Computed values

sulfur diffusion along the (10-13)[1-210] symmetric tilt grain boundary in hexagonal close-packed ruthenium by RPBE (remark: the same calculation in r2SCAN missed its lab check) -> migration energy of the substitutional sulfur–ruthenium vacancy complex along [1-210] 1.53 eV, migration energy of the substitutional sulfur–ruthenium vacancy complex along [30-3-2] 3.07 eV, migration energy of the S interstitial or interstitialcy along [1-210] 1.83 eV, migration energy of the S interstitial or interstitialcy along [30-3-2] 3.18 eV